Calculated properties

compound, space group, system, method, remark, result
ScAl, Pm-3m, "Cl hopping between interstitial positions, P_Cl2 = 1 bar, hypothetical dilute solution with compound formation suppressed", r2SCAN + harmonic transition-state theory, not checked against measurements, log10 permeability in atoms/(m·s) at 100 °C -13.2; log10 permeability in atoms/(m·s) at 400 °C 0.7; log10 permeability in atoms/(m·s) at 800 °C 7.2
a-In–Ga–Zn–O with cation ratio In:Ga:Zn = 4:2:3, -, "O atom (bonded to 3 In and 1 Zn at 1.94 to 2.28 Å), sample 3, generated by quenching, no defect introduced", r2SCAN with semicore states, such values missed their lab check; a learned potential made the glass, nuclear quadrupole coupling constant C_Q of ¹⁷O -1.31 MHz
germanium (Ge), -, "Zn hopping between interstitial positions, path: the lowest for long-range travel, charge +2", hybrid DFT (HSE06), the same calculation in r2SCAN missed its lab check, "ΔV_m (> 0 if the migration barrier rises under compression) 4.0 Å³; biaxial strain sensitivity of the activation energy for migration, (001) plane, tension positive -24 meV/%; minimum strain derivative of the migration barrier over orientations, uniaxial stress along [110] (tensile strain positive) -17 meV/%; largest (most positive) strain coefficient of the migration energy among orientations, under uniaxial tension along [110] -7 meV/%"
hydrogenated amorphous SiCN with 39 atomic percent hydrogen (simulated as Si36N22C28H54), -, "reaction Si-N + HBr → Si-Br + H-N of one molecule with one Si-N bond, lowest value found among bonds of this type", r2SCAN+rVV10, "barely checked against measurements; the glass is a bond-switching model; probably about 0.2 eV too low, to judge by coupled cluster on molecules", E_TS (vs. free gas + empty glass) -0.12 eV
gaseous Ti(NH2)(OMe)3, -, -, PBE0-D3(BJ), -, "R(Ti-N), central atom-ligand 1.893 Å; R(Ti-O), central atom-ligand 1.789 Å; q_IAO of the central Ti 1.48 e; Bader charge of the central Ti atom 2.29 e"
a-WO3 with 4.1 OH/nm² (W native oxide model), -, "tetrakis(dimethylamido)hafnium adsorbed on a full inhibitor layer of bis(dimethylamino)dimethylsilane (bound by SiMe2(NMe2)2 + 2 H* → SiC4H13N* + C2H7N; 2.0 per nm²), less one molecule per cell,, 1.46 nm² supercell, gas pressure 10 Pa", transition-state theory on r2SCAN+rVV10, not checked against measurements; one patch of a glass that a learned potential made; with estimated vibrations, "log₁₀ of the equilibrium fractional surface coverage of the undissociated molecule at 250 °C, reactions excluded -7.0"
hafnium nitride (HfN), Fm-3m, substitutional Zn on the Hf site, PBEsol on r2SCAN geometries, not checked against measurements, solution energy of Zn relative to bulk Zn and bulk Hf 3.59 eV
reaction Ta(N(CH3)2)(NH)* → Ta(HN(CH3)2)N* on N-terminated ε-TaN(10-11), -, -, optB88-vdW//rev-vdW-DF2, this method puts whole depositions too far uphill, "reaction energy relative to isolated adsorbed species, without coadsorbate interactions 0.40 eV"